Computed values

Compound  Space group  Case  Method  Work function φ [eV]
Bi₄Cd₃Ba₂  Cmce  (110) surface  r2SCAN  3.58
Ga₂Ac₂Te  R3̄m  (101̄1) surface  r²SCAN+rVV10  2.61
Pt₇Rh₂  P3̄1m  (21̄1̄1) surface  r²SCAN+rVV10  5.62
In₃Sr₄Li  R3̄m  (011̄5) surface  r²SCAN+rVV10  2.89
ZnAl  R-3m  (10-11) surface  r²SCAN+D4  4.24
In₂Rb₃As₂  Immm  (001) surface  r²SCAN+rVV10  1.54
NbPt2  Immm  (110) surface  r2SCAN  4.86
MgSrGe  Pnma  (101) surface  r2SCAN  2.42
B2 AlSc  Pm3̄m  (211) surface  r²SCAN+rVV10  3.52
TaCaN₂  R3̄m  (101̄4) surface  r2SCAN  1.86
SrPdIn2  Cmcm  (170) surface  r2SCAN  3.11
AlZrHf₂N  Cmcm  (011) surface  r2SCAN  3.72